formula, symmetry, functional, "abs. cross section per particle volume (small sphere in water, 400–700 nm) [μm²/μm³]", "abs. cross section per particle volume (small sphere in water, 700–1350 nm) [μm²/μm³]"
hexagonal La3PdSn3Ge2, #189, r2SCAN meta-GGA, 14, 5.8
monoclinic VCrSi4, #12, r2SCAN meta-GGA, 5.2, 4.1
cubic Y3Ni6Si2, #229, r2SCAN meta-GGA, 18, 3.5
ZnIn6Sb2, P-62m, r²SCAN+rVV10, 6.4, 2.3
orthorhombic HfGaAl, #65, r2SCAN meta-GGA, 11, 4.9
monoclinic BaBi3, #12, r²SCAN+rVV10, 13, 3.5
tetragonal MgRhAs, #129, r2SCAN meta-GGA, 18, 9.0
tetragonal Ti5NbAl4, #123, r2SCAN meta-GGA, 14, 4.1
tetragonal Fe4NiPt5, #123, r2SCAN meta-GGA, 12, 5.4
monoclinic Y2Pd2Ge, #15, r2SCAN meta-GGA, 18, 4.9
rhombohedral Sc3ZrAu4, #166, r2SCAN meta-GGA, 25, 8.4
ScHf2AgN, P4/mmm, r2SCAN meta-GGA, 13, 4.9